Simulation summary

the reaction N2H4* + Cl* → NH2NH* + HCl* on Ru(0001) by r²SCAN+rVV10//rev-vdW-DF2 (remark: not checked against measurements) → ΔE<sub>r</sub> (each adsorbed species calculated separately) 1.37 eV
HI* + O* -> OH* + I* step on the Mo(111) slab by RPBE//rev-vdW-DF2 (remark: not checked against measurements) → ΔE<sub>r</sub> (each adsorbed species calculated separately) -2.05 eV